Calculated properties

HSEsol run on MgIrZn [C2/m], neutral Mg-on-Zn antisite, 36-atom cell finished: DOS near E_F (about ±0.4 eV) = 0.399 states/eV per atom
r²SCAN run on Zr3Ti5N8 [R-3m], substitutional carbon impurity at the nitrogen site (site 3 of 4), x_C = 4.17% finished: DOS near E_F (about ±0.4 eV) = 0.370 states/eV per atom